- orthorhombic KNaSe in Cmme, No. 67: MACE-MPA-0 (machine-learned potential) (remark: without LO-TO splitting) top optical phonon 201 cm-1
- tetragonal Al3Cr4Ta in P4/mmm, No. 123: PBEsol (remark: without LO-TO splitting) top optical phonon 332 cm-1
- monoclinic KH2PO3Te in Cm, No. 8: PBEsol (remark: without LO-TO splitting) top optical phonon 2277 cm-1
- orthorhombic Bi2ZnCaBa in Cmc2_1, No. 36: MACE-MPA-0 (machine-learned potential) (remark: without LO-TO splitting) top optical phonon 192 cm-1